compound, system, theory, remark, Hf 4f CLS vs. the same atom with the defect absent [eV]
film of HfO₂ on SiO₂-covered Si(110), Hf atom (bonded to 5 O at 2.00 to 2.07 Å; 2.7 Å from the defect's centre; 2.1 Å into the amorphous HfO2 from the SiO2/HfO2 interface nearest the channel's lower face) at interstitial H (charge +1; 2.4 Å into the amorphous HfO2 from the SiO2/HfO2 interface nearest the channel's lower face) in a stack, r2SCAN ΔSCF on HSE06 geometries, "atoms' shifts narrowly missed their lab check; one small model of the interface; without the defect, a final state kept from drawing electrons into an empty level; a final state kept from drawing electrons into an empty level; the frozen core made Hf's shifts 21% too large in test molecules", 0.64
(001)-oriented monoclinic HfO₂ on amorphous SiO₂, Hf atom (bonded to 6 O at 1.97 to 2.19 Å; 2.7 Å from the defect's centre; 1.7 Å into the monoclinic HfO2 from the interface) at interstitial H (charge +1; 0.2 Å into the monoclinic HfO2 from the interface) in a stack, HSE06 ΔSCF, atoms' shifts narrowly missed their lab check; one small model of the interface; the frozen core made Hf's shifts 21% too large in test molecules, 0.82